Simulation summary

Calculations on Al on Si's site next to Sn on Si's site in α-quartz SiO2 (space group P3221) (net spin 2 μB at charge +1 and 1 μB at charge 0, in a metastable form at charge 0) with HISS + one-dimensional multiphonon theory with HSE06 coupling (remark: from an extrapolated curve; such values missed their lab check badly, and real capture can be far faster) yield a σ$_{p}$(T = 300 K) for direct multiphonon capture of a hole at a defect of charge 0 of 2.8e-16 cm².